First-principles data

r²SCAN run on Y2ScGaN4 (R3m) finished: formation energy = -1.52 eV/atom
r²SCAN run on titanite-type CaGe2O5 (C2/c) finished: formation energy = -2.28 eV/atom
HSE run on ScAgS2 (P3m1) finished: formation energy = -1.43 eV/atom
MS-B86bl run on Ca2RhPt3 (R-3m) finished: formation energy = -0.80 eV/atom
HISS run on VMnAl (I4mm) finished: volume = 12.4 Å³/atom
GGA-PBEsol run on MgHfCu4Zn2 (P4/mmm) finished: lowest optical phonon at the zone centre (negative if imaginary) = 22.64 cm⁻¹
optB88-vdW run on W2S3Se (Imm2) (remark: doubtful: it includes the strain energy of another functional's geometry) finished: formation energy = -0.71 eV/atom
GGA-PBEsol run on YAgTe2 (P2/m) finished: mean distance from the Te site to its 5 nearest neighbours = 2.948 Å